First-principles data

Within ωB97M-V/SMD//B3LYP-D4 with no outer waters, aqueous [Y(HO2)(OH)(H2O)5]⁺ (distorted dodecahedral, singlet, ligand bound by 1 O and 1 OH, protonated at coordinated O; ligand, in any protonation state: peroxide) is found to have a Wiberg bond order from Y to the ligand's O of 0.45, a Wiberg bond order from Y to the ligand's OH of 0.23, a Wiberg bond order from Y to hydroxide of 0.69, a lowest Wiberg bond order from Y to water of 0.27 and a highest Wiberg bond order from Y to water of 0.29.